r2SCAN+rVV10 predicts that Na2SnCl6 (R-3) has a crystal density of 2.76 g cm⁻³, an E_hull (compound itself excluded from the hull) of 6 meV/atom and a crystal binding energy relative to isolated atoms of 3.17 eV/atom.